Simulation summary

| Crystal | Case | Functional | Remark | net growth per cycle (GPC) of Rh at 200 °C [atoms/nm²] | net growth per cycle (GPC) of Rh at 300 °C [atoms/nm²] | net growth per cycle (GPC) of Rh at 400 °C [atoms/nm²] |
|---|---|---|---|---|---|---|
| thermal Rh ALD on Rh(211) using sequential pulses of Rh(EtCp)(chd), O2 and H2 | doses: 10 Pa for 2 s then 100 Pa for 10 s then 100 Pa for 10 s, with 5 s purges, chd: 1,3-cyclohexadiene | a mean-field microkinetic model on optB88-vdW//rev-vdW-DF2 (worse than guessing on published processes) | this model missed its lab check; every site acts as a step edge in the model; the precursor already loosens a ligand as it lands; the model has no sink for the precursor's carbon, so any that stays limits growth; saturation is unsure, as dense layers rebuild the surface; self-limited growth | 2.9 | 2.1 | 3.4 |